First-principles data

| compound | symmetry | system | functional | remark | result |
|---|---|---|---|---|---|
| monoclinic SiGeS$_{2}$Se$_{2}$ | P2$_{1}$ | - | LDA | doubtful | directional harmonic mean hole mass ⟨1/m$_{h}$*⟩⁻¹ 1.701 m_e |
| tetragonal TlHBr$_{2}$ | I4/mcm | - | TASK | - | directional harmonic mean hole mass ⟨1/m$_{h}$*⟩⁻¹ 0.751 m_e |
| LaInZnTe2Se | Pm | - | AM05 | - | directional harmonic mean hole mass ⟨1/m$_{h}$*⟩⁻¹ 0.615 m_e |
| Ga4SeSTe4 | Cm | - | r2SCAN | - | directional harmonic mean hole mass ⟨1/m$_{h}$*⟩⁻¹ 0.441 m_e; G$_{VRH}$ 18.02 GPa; E$_{VRH}$ 44.17 GPa; mixing energy relative to Ga$_{2}$SeTe$_{2}$ and Ga$_{2}$STe$_{2}$ in the Imm2 structure 0.591 meV per atom; Poisson's ratio from the Hill-averaged bulk and shear moduli 0.226; isotropic aggregate V$_{P}$ 3.180 km s⁻¹ |
| ZrW2O8 | P-3m1 | - | rVV10 | doubtful | directional harmonic mean hole mass ⟨1/m$_{h}$*⟩⁻¹ 2.919 m_e |
| trigonal Mg$_{4}$SiGeO$_{8}$ | P3m1 | - | r2SCAN | - | directional harmonic mean hole mass ⟨1/m$_{h}$*⟩⁻¹ 3.886 m_e; G$_{VRH}$ 69.88 GPa; E$_{VRH}$ 175.9 GPa; mixing energy relative to Mg$_{2}$SiO$_{4}$ and Mg$_{2}$GeO$_{4}$ in the P-3m1 structure 1.206 meV per atom; Poisson's ratio from the Hill-averaged bulk and shear moduli 0.259; isotropic aggregate V$_{P}$ 7.713 km s⁻¹ |
| triclinic Rb$_{2}$Al$_{2}$As$_{2}$O | P-1 | - | HSE06 | doubtful | directional harmonic mean hole mass ⟨1/m$_{h}$*⟩⁻¹ 0.472 m_e |
| monoclinic Al$_{5}$N$_{3}$As$_{2}$ | C2 | - | LDA | - | directional harmonic mean hole mass ⟨1/m$_{h}$*⟩⁻¹ 1.157 m_e |
| 1T-HfS$_{2}$ | - | - | rev-vdW-DF2 | - | directional harmonic mean hole mass ⟨1/m$_{h}$*⟩⁻¹ 0.708 m_e |
| monoclinic Ba$_{2}$Mg$_{2}$BiAsH$_{2}$ | P2$_{1}$/m | - | r2SCAN | doubtful | directional harmonic mean hole mass ⟨1/m$_{h}$*⟩⁻¹ 0.490 m_e |
| orthorhombic Sc$_{3}$Al$_{2}$As$_{3}$Se$_{3}$ | Pmm2 | - | rMS-RPBEl | - | directional harmonic mean hole mass ⟨1/m$_{h}$*⟩⁻¹ 1.380 m_e; mixing energy relative to Al$_{5}$As$_{3}$Se$_{3}$ and Sc$_{5}$As$_{3}$Se$_{3}$ in the Pmm2 structure 12.99 meV per atom |
| monoclinic RbNaCdO$_{2}$ | C2/c | - | PBEsol | - | directional harmonic mean hole mass ⟨1/m$_{h}$*⟩⁻¹ 1.172 m_e; G$_{VRH}$ 11.33 GPa; E$_{VRH}$ 31.62 GPa; Poisson's ratio from the Hill-averaged bulk and shear moduli 0.395; isotropic aggregate V$_{P}$ 3.724 km s⁻¹ |
| Al2ZrO5 | Cmcm | - | r2SCAN | - | directional harmonic mean hole mass ⟨1/m$_{h}$*⟩⁻¹ 1.183 m_e |
| wurtz-stannite AgCd$_{2}$GaSe$_{4}$ | - | - | r2SCAN | - | directional harmonic mean hole mass ⟨1/m$_{h}$*⟩⁻¹ 0.284 m_e |
| BaSrMg4Ti4O14 | Cm | - | r2SCAN | doubtful | directional harmonic mean hole mass ⟨1/m$_{h}$*⟩⁻¹ 2.003 m_e |
| InAl3O6 | Cm | - | r2SCAN | doubtful | directional harmonic mean hole mass ⟨1/m$_{h}$*⟩⁻¹ 2.184 m_e |
| monoclinic Ba$_{4}$SnGeO$_{8}$ | Pm | - | r2SCAN | - | directional harmonic mean hole mass ⟨1/m$_{h}$*⟩⁻¹ 1.228 m_e; mixing energy relative to Ba$_{2}$GeO$_{4}$ and Ba$_{2}$SnO$_{4}$ in the Ama2 structure 5.808 meV per atom |
| monoclinic Cu$_{2}$ZnGa$_{2}$Se$_{5}$ | Cm | - | r2SCAN | doubtful: the gap is so narrow that the bands may be inverted | directional harmonic mean hole mass ⟨1/m$_{h}$*⟩⁻¹ 0.557 m_e |
| orthorhombic Cs$_{4}$F$_{3}$Br | Pmmm | - | HSE06 | doubtful | directional harmonic mean hole mass ⟨1/m$_{h}$*⟩⁻¹ 1.089 m_e |
| orthorhombic SnGeN$_{2}$ | Ima2 | - | r2SCAN+D3(BJ) | - | directional harmonic mean hole mass ⟨1/m$_{h}$*⟩⁻¹ 0.560 m_e |
| monoclinic ZnCdGe$_{2}$P$_{2}$As$_{2}$ | C2 | - | AM05 | - | directional harmonic mean hole mass ⟨1/m$_{h}$*⟩⁻¹ 0.107 m_e |
| monoclinic SrGeSe$_{3}$ | C2/m | - | LDA | - | directional harmonic mean hole mass ⟨1/m$_{h}$*⟩⁻¹ 0.748 m_e |
| tetragonal MgBePbGeP$_{4}$ | I-4 | - | PBEsol | - | directional harmonic mean hole mass ⟨1/m$_{h}$*⟩⁻¹ 0.198 m_e; G$_{VRH}$ 36.23 GPa; E$_{VRH}$ 92.55 GPa; elastic modulus C$_{11}$ 102.6 GPa; elastic modulus C$_{12}$ 52.77 GPa; elastic modulus C$_{13}$ 53.39 GPa |
| cubic LiZrPtGa | F-43m | - | r2SCAN | doubtful | directional harmonic mean hole mass ⟨1/m$_{h}$*⟩⁻¹ 0.717 m_e |
| orthorhombic BeCd$_{3}$Te$_{2}$Se$_{2}$ | Cmm2 | - | r2SCAN | doubtful | directional harmonic mean hole mass ⟨1/m$_{h}$*⟩⁻¹ 0.576 m_e |
| triclinic MgHg$_{2}$Se$_{2}$S | P1 | - | LDA | doubtful: the gap is so narrow that the bands may be inverted | directional harmonic mean hole mass ⟨1/m$_{h}$*⟩⁻¹ 0.096 m_e |
| tetragonal K$_{2}$InGaTe$_{4}$ | I-4 | - | MVS | - | directional harmonic mean hole mass ⟨1/m$_{h}$*⟩⁻¹ 0.606 m_e |
| monoclinic Ca$_{5}$As$_{4}$P$_{4}$ | C2/m | - | r2SCAN | - | directional harmonic mean hole mass ⟨1/m$_{h}$*⟩⁻¹ 0.597 m_e |
| Ir4P5N3 | P1 | - | TPSS | doubtful: the gap is so narrow that the bands may be inverted | directional harmonic mean hole mass ⟨1/m$_{h}$*⟩⁻¹ 0.280 m_e |
| GaSO3H | No. 2 | - | HSE06 | - | directional harmonic mean hole mass ⟨1/m$_{h}$*⟩⁻¹ 2.580 m_e |
| Po3Bi2 | R-3m | sheet, 1 layer | rev-vdW-DF2 | - | directional harmonic mean hole mass ⟨1/m$_{h}$*⟩⁻¹ 0.198 m_e |
| orthorhombic SrPb$_{2}$Te$_{3}$ | Immm | - | LDA (VWN) | - | directional harmonic mean hole mass ⟨1/m$_{h}$*⟩⁻¹ 0.171 m_e |